DFT results

formula & symmetry & case & method & remark & top optical phonon [cm-1] \\
\hline
Cd₃Mg₂Se₅ & R3m & - & PBEsol & without LO-TO splitting & 303 \\
CdZrCu₄ & F-43m & - & r²SCAN & without LO-TO splitting & 309 \\
InGa4P3As2 & R3m & at 1.5 GPa & r²SCAN & without LO-TO splitting & 389 \\
NaAuBaTeSe & P2 & -0.8% uniaxial strain along [010] & r²SCAN & without LO-TO splitting & 223 \\
MoCr₇ & I4/mmm & - & MACE-MPA-0 (machine-learned potential) & without LO-TO splitting & 313 \\
NaBaLaWO₆ & F-43m & - & MACE-MPA-0 (machine-learned potential) & without LO-TO splitting & 827 \\
Pb₈SSe₃Te₄ & R-3m & - & PBEsol & without LO-TO splitting & 150 \\
In₄Se₃S & R3m & +2% biaxial strain in the (0001) plane & HSE06+D3(BJ) & without LO-TO splitting & 263 \\
SrNiAuCd & R3m & on the lattice of SrNiAuZn & PBEsol & without LO-TO splitting & 249 \\
Mg₃ZnSi₂O₈ & Cm & +3% uniaxial strain along [001], other dimensions held & r²SCAN & without LO-TO splitting & 837 \\
BeZnGe₂Sb₄ & I-4 & - & r²SCAN & without LO-TO splitting & 469 \\
TiTa₄Mo & C2/m & +0.75% uniaxial strain along [100] & EAM (force field) & without LO-TO splitting & 239 \\
AlCl₃ & R-3 & at 6 GPa & HSE06+D3 & without LO-TO splitting & 475 \\
Sr₂SiO₄ & Fddd & - & r2SCAN+D4 & without LO-TO splitting & 907 \\
TiNb₂Cr & P4/mmm & - & r²SCAN & without LO-TO splitting & 252 \\
ZrPd₂Mg & Fm-3m & - & PBEsol & without LO-TO splitting & 265 \\
SrCo3Ga2 & P6/mmm & - & PET-OMat-S (machine-learned potential) & without LO-TO splitting & 282 \\
W₂Ni₄Al₃Ge₃ & I4/mmm & - & PBEsol & without LO-TO splitting & 320 \\
Ba₃Ti₂O₇ & Fmm2 & at 5 GPa & r²SCAN & without LO-TO splitting & 638 \\
IBr3 & P-1 & at 1 GPa & r2SCAN+D3(BJ) & without LO-TO splitting & 228 \\
Ti₅Ga & Cmmm & - & MACE-MPA-0 (machine-learned potential) & without LO-TO splitting & 198 \\
TiW4 & R-3m & on the lattice of TiTa4 & HSE06 & without LO-TO splitting & 235 \\
Ta₂WCO₂ & Amm2 & - & PET-MAD-S 1.6 (machine-learned potential) & without LO-TO splitting & 595 \\
ZrV₄Mo & F-43m & - & r²SCAN & without LO-TO splitting & 332 \\